DFT results

Crystal  Theory  Shortest distance to an Ru atom at the transition state of the lowest-barrier hop [Å]  z_TS − z_top(clean) for the lowest-barrier hop [Å]  net atomic charge from Bader analysis at the saddle of the easiest hop [e]  Adatom spin moment magnitude (Hirshfeld) at the lowest-barrier hopping saddle point [μ_B]
a single P adatom on Ru(0001)  r2SCAN+rVV10  2.24  1.75  -0.17  0.00